First-principles data

crystal  case  method  remark  quadrupole coupling C_Q of ¹⁷O [MHz]
low-density non-crystalline InGaZnO4 (mass density 5.24 g/cm³)  O atom (bonded to 2 In and 1 Ga; 2.86 Å from the defect) at an O vacancy holding two H (charge +2; as one H on metal and a hydroxyl; the missing O was bonded to 2 Ga and 1 Zn; nearest metals Ga at 1.9 Å, Ga at 1.9 Å, Zn at 2.6 Å, In at 3.6 Å and Ga at 3.8 Å)  HSE06 on r²SCAN geometries  such values missed their lab check; a learned potential made the glass  4.65